Simulation summary

CaLa2Si2 (P4/mbm) by r2SCAN → CIELAB lightness L* 75, a* value 4, b* value 1, C* (CIELAB color) 4
orthorhombic Mn2C (Pbcn) by r2SCAN → saturation magnetic polarisation Js 1.98 T, spin polarisation at the Fermi level -27 %
triclinic C11H18Cl2N4OPdS (P-1) by r2SCAN+rVV10 → average partial charge on chlorine by Bader partitioning -0.64 e
rhombohedral RbAmTe2 (R-3m) by r2SCAN+rVV10 → mean atomic volume 38.6 A^3/atom
rhombohedral Sc2Pd6B (R-3m) by r2SCAN → σ_abs/V for a small spherical nanoparticle in water at λ = 400–700 nm 11 μm²/μm³, σ_abs/V for a small spherical nanoparticle in water at λ = 700–1350 nm 4.6 μm²/μm³
D022 Pd3In by r2SCAN → formation enthalpy -0.50 eV/atom
tetragonal La2Pd4As3P (P-4m2) by HSE06 → calculated E_gap 0.00 eV
α-Mg2C3 by r2SCAN shifted to the HSE06 gap → calculated E_onset − Eg 1.14 eV, threshold energy for direct absorption of 10 per micrometer 3.86 eV, α_dir(589 nm) 0.00 per μm, ideal PCE at 0.5 μm absorber thickness (direct transitions only) 0.6 %
rhombohedral Ti2Co4GaGe (R-3m) by r2SCAN → Ti 3d partial density of states at the Fermi level per eV per Ti atom 0.46, Co 3d partial density of states at the Fermi level per eV per Co atom 0.28, Ga 4s partial density of states at the Fermi level per eV per Ga atom 0.011, Ga 4p partial density of states at the Fermi level per eV per Ga atom 0.23, Ge 4s partial density of states at the Fermi level per eV per Ge atom 0.014, Ge 4p partial density of states at the Fermi level per eV per Ge atom 0.15
orthorhombic MnNiRh3 (Pnma) by r2SCAN → product of resistivity and electron mean free path along the least favourable axis 29.4 ×10⁻¹⁶ Ω m²
rhombohedral Zr2V17 (R-3m) by r2SCAN → Zr 4d partial density of states at the Fermi level per eV per Zr atom 0.57, V 3d partial density of states at the Fermi level per eV per V atom 0.80
monoclinic Ca2TiVO6 (P21/m) by r2SCAN+U → distance to the convex hull 10 meV/atom, density 4.16 g cm⁻³